r2SCAN+rVV10 gives Fd-3m Si(100) on P63/m Si3N4(10-10), fit 2 a work of separation per unit area of 2.69 J m-2, a shortest distance across the interface of 1.82 angstrom and a potential step due to the interface dipole of 0.0359 eV.